Simulation summary

Crystal  Space group  Functional  Result  experiment
monoclinic Mg₃SeS₂  Cc  HSE06 hybrid DFT  theoretical minimum direct band gap 4.08 eV; bandgap calculated with spin–orbit coupling (SOC) 4.03 eV  -
cubic MgNbRu₂  Fm3̄m  r2SCAN meta-GGA  absorption cross section per particle volume (C_abs/V) for a small sphere immersed in water, 400 to 700 nm 7.1 μm²/μm³; absorption cross section per particle volume (C_abs/V) for a small sphere immersed in water, 700 to 1350 nm 5.0 μm²/μm³  -
orthorhombic K₂LiAsS₄  Fddd  r2SCAN+rVV10  energy above hull (E_hull) 68 meV/atom; cohesive energy 3.32 eV per atom; mass density 2.27 g/cm3  -
trigonal CsScGeBr₆  P312  r2SCAN+rVV10  effective mass of conduction electrons within the a–b plane 34 m_0  -
As2Te2O9  Cc  r2SCAN meta-GGA  elastic constant C46 5.9 GPa  -
tetragonal ZrRh₄Zn₂Si  P4/mmm  HSE06 hybrid DFT  theoretical E_gap 0.00 eV  -
LaMgAg2  Fm-3m  r2SCAN meta-GGA  plasma frequency 4.98 eV; r.m.s. Fermi speed 4.29 ×10⁵ m/s; resistivity–mean free path product (ρλ) 10.0 ×10⁻¹⁶ Ω m²  -
tetragonal MnSn₂O₆  P4₂/mnm  r2SCAN+U  bulk elastic modulus 216 GPa  -
rhombohedral Cu₃Se₂  R3m  r2SCAN meta-GGA  density of electronic states at εF 0.55 per eV per atom  -
orthorhombic BaTeSe  Imm2  r2SCAN+rVV10  atomic volume 35.2 A^3/atom  -
Sr3Al2HfO8  P-3m1  r2SCAN meta-GGA  hole effective mass mh* in the (001) plane 4.6 m_0; m*h,∥c 11 m_0  -
tetragonal lanthanum strontium aluminate  I4mm  r2SCAN meta-GGA  shear modulus G 90.1 GPa; Young's modulus 228 GPa; Poisson's ratio (μ) 0.26; mass density 5.94 g/cm3; modulus of hydrostatic compression 161 GPa; elastic anisotropy index Aᵁ 0.16  SrLaAlO4 (tetragonal, I4/mmm): density = 5.93 g/cm³
monoclinic C₁₁H₁₁ClO₃  P2₁  HSE06 hybrid DFT  theoretical minimum direct band gap 3.15 eV; bandgap calculated with spin–orbit coupling (SOC) 3.09 eV  -
orthorhombic La₃CuZn₂  Cmmm  r2SCAN meta-GGA  Zn 3d orbital occupancy per atom 9.9; centre of gravity of the occupied Zn 3d states with respect to the Fermi energy -7.19 eV  -
NiAs-type titanium monoantimonide  P6₃/mmc  r2SCAN meta-GGA  intensity reflection coefficient at 450 nm 46 %; intensity reflection coefficient at 550 nm 47 %; intensity reflection coefficient at 633 nm 46 %; intensity reflection coefficient at 650 nm 46 %  -
MgZn10Ga2  Fmmm  r2SCAN meta-GGA  avg. Bader charge (Mg) 1.60 e; avg. Bader charge (Zn) -0.11 e; avg. Bader charge (Ga) -0.25 e  -